{"compound": "inverse spinel magnesium gallate", "space_group": "Imma, no. 74", "system": "hole transport", "method": "HSE06 + SOC", "Seebeck coefficient α for a doping density of 1e+18/cm³ at 600 K [uV/K]": 802, "Seebeck coefficient α for a doping density of 1e+19/cm³ at 600 K [uV/K]": 603, "Seebeck coefficient α for a doping density of 1e+20/cm³ at 600 K [uV/K]": 407, "Seebeck coefficient α for a doping density of 1e+21/cm³ at 600 K [uV/K]": 224}
{"compound": "TiTaAu", "space_group": "P4/nmm, no. 129", "system": "Mössbauer hyperfine parameters of 197Au", "method": "r2SCAN", "QS(Au) [mm/s]": -1.93, "principal component of the electric field gradient at the gold site [×10²¹ V/m²]": -18.1, "asymmetry parameter η of the Au EFG tensor": 0.00}
{"compound": "Fe₃Ir", "space_group": "Pmmn, no. 59", "method": "r2SCAN + SOC", "Ir orbital moment for magnetization along the b axis [μB]": 0.000, "orbital moment per Ir atom (M ∥ a) [μB]": 0.006}
{"compound": "Ti3Fe2Cu", "space_group": "P4/mmm", "method": "r2SCAN + SOC", "local orbital moment on Fe for spin quantisation along the c axis [μB]": 0.029, "orbital moment per Fe atom (M ∥ a) [μB]": 0.028}
{"compound": "LaIrPtP₂", "space_group": "P4/nmm, no. 129", "system": "Mössbauer hyperfine parameters of 193Ir", "method": "r2SCAN", "QS(Ir) [mm/s]": -0.89, "principal component of the electric field gradient at the iridium site [×10²¹ V/m²]": -5.74, "asymmetry parameter η of the Ir EFG tensor": 0.00}
{"compound": "C₁₃H₉N₄S₃", "space_group": "P1̄, no. 2", "method": "r2SCAN+rVV10", "volume [A^3/atom]": 10.6}
{"compound": "CaGe4O9", "space_group": "C2", "method": "r2SCAN", "RMS atomic displacement (O, a axis, 298 K) [angstrom]": 0.091, "r.m.s. amplitude of vibration of oxygen parallel to the b axis at 298 K [angstrom]": 0.083, "rms vibrational amplitude of oxygen in the c direction at 298 K [angstrom]": 0.088}
{"compound": "ZrTiO4", "space_group": "P1", "method": "r2SCAN", "hole polaron coupling constant (Froehlich alpha)": 3.58, "E_b (hole polaron) [meV]": 321, "h⁺ polaron eff. mass [m0]": 11}
{"compound": "MgIn₅Te₈", "space_group": "C2, no. 5", "method": "r2SCAN+rVV10", "second-order elastic constant C44 [GPa]": 4.1, "second-order elastic constant C15 [GPa]": -0.3, "second-order elastic constant C35 [GPa]": 0.2}
{"compound": "RuIrCu", "space_group": "P4/nmm, no. 129", "method": "r2SCAN", "magnitude of e²qQ/h at the Ir site [MHz]": 139, "max. NQR freq. (Ir) [MHz]": 69.6}
{"compound": "HgGe₂S₄", "space_group": "I4/m, no. 87", "method": "r2SCAN+rVV10", "principal component of the electric field gradient at the mercury site [×10²¹ V/m²]": 2.25, "asymmetry parameter η of the Hg EFG tensor": 0.00, "magnitude of e²qQ/h at the Hg site [MHz]": 21.0, "max. NQR freq. (Hg) [MHz]": 10.5}
{"compound": "lithium dihydrogen arsenate", "space_group": "Pna2₁, no. 33", "system": "hole transport", "method": "HSE06 + SOC", "remark": "The holes are so heavy that they may hop rather than move in bands, which the calculation assumes", "Seebeck coefficient α for a doping density of 1e+18/cm³ at room temperature [uV/K]": 808, "Seebeck coefficient α for a doping density of 1e+19/cm³ at room temperature [uV/K]": 610, "Seebeck coefficient α for a doping density of 1e+20/cm³ at room temperature [uV/K]": 411, "Seebeck coefficient α for a doping density of 1e+21/cm³ at room temperature [uV/K]": 212}
{"compound": "RbK2Au3P2", "space_group": "R-3m", "system": "197Au Mössbauer spectrum", "method": "r2SCAN+rVV10", "QS(Au) [mm/s]": -5.61, "principal component of the electric field gradient at the gold site [×10²¹ V/m²]": -52.8, "asymmetry parameter η of the Au EFG tensor": 0.09}
{"compound": "VNiRuPt", "space_group": "Pmmm, no. 47", "method": "r2SCAN + SOC", "orbital moment per Ni atom (M ∥ a) [μB]": 0.028, "orbital moment per Ru atom (M ∥ a) [μB]": 0.056, "orbital moment per Pt atom (M ∥ a) [μB]": 0.036, "V orbital moment for magnetization along the b axis [μB]": -0.013, "Ni orbital moment for magnetization along the b axis [μB]": 0.026}
{"compound": "Ga2AlSb3", "space_group": "I-4m2", "method": "r2SCAN + SOC", "remark": "The undoped crystal's own electrons and holes change the coefficient by 10 μV/K or more up to 10¹⁹ per cm³ at 900 K, and the second set's often at heavier doping and lower temperature too. Those values hang on the gap, and on giving electrons and holes the same relaxation time. r2SCAN usually makes a gap too narrow. HSE06 gives these bands a gap of 0.96 eV", "intrinsic thermopower at room temperature [uV/K]": -627}
{"compound": "Al–La–Sr–O glass (28.8 at.% Al, 6.6 at.% La, 5.8 at.% Sr and 58.8 at.% O)", "method": "r2SCAN+U with HSE06's shift", "remark": "a learned potential made the glass", "computed Tauc gap [eV]": 5.641, "refractive index (633 nm)": 1.740}
{"compound": "CrNiP", "space_group": "P6̄2m, no. 189", "method": "r2SCAN", "Curie–Weiss θ [K]": -166}
{"compound": "SrYCuTeS₂", "space_group": "Cmcm, no. 63", "method": "r2SCAN + SOC", "remark": "The undoped crystal's own electrons and holes change the coefficient by 10 μV/K or more up to 10¹⁸ per cm³ at 900 K, and the second set's often at heavier doping and lower temperature too. Those values hang on the gap, and on giving electrons and holes the same relaxation time. r2SCAN usually makes a gap too narrow. HSE06 gives these bands a gap of 1.42 eV", "intrinsic S_cc(900 K) [uV/K]": 21}
{"compound": "Na3Cr2ZrTe6", "space_group": "C2/m", "method": "HSE06", "computed band gap [eV]": 0.28}
{"compound": "La₂CoNi₃", "space_group": "R3̄m, no. 166", "method": "r2SCAN", "remark": "The state that began with all its spins parallel has moments of quite other sizes, and lies 32 meV per spin above this order in r2SCAN, which is far more than in the model. So its spins don't follow the model, and none of these values can be relied on", "antiferromagnetic ordering temperature [K]": 46, "magnetic transition temperature from mean-field theory (MFT) [K]": 77, "Curie–Weiss θ [K]": -3.7, "magnon bandwidth [meV]": 201, "maximum magnon velocity [km s⁻¹]": 65, "minimum spin-wave velocity [km s⁻¹]": 30}
{"compound": "magnesium hydroxyfluoride", "space_group": "Pnma, no. 62", "system": "at a temperature of 300 K", "method": "r2SCAN", "4ph percentage of the scattering rate of heat-carrying modes": 6, "percentage contribution of tunneling to thermal conductivity": 4}
{"compound": "SrWON₂", "space_group": "P1, no. 1", "method": "HSE06 + SOC", "intrinsic thermopower at 600 K [uV/K]": -324}
{"compound": "ordered W₀.₅Mo₀.₅Co₃", "space_group": "Pmm2, no. 25", "method": "r2SCAN + SOC", "anisotropy constant K [MJ/m³]": 0.37, "magnetocrystalline anisotropy energy [meV per magnetic atom]": 0.036}
{"compound": "Sr₂LuRuO₆", "space_group": "P2₁/c, no. 14", "method": "r2SCAN + SOC", "μ_orb of Ru (spins ∥ [1 0 0.72]) [μB]": -0.022, "Ru orbital moment for magnetization along the b axis [μB]": -0.022}